Computed values

We ran DFT-LDA on a (100) slab of alpha-magnesium sesquicarbide (film 13.2 angstroms in thickness) and found that its electron affinity is 3.63 eV.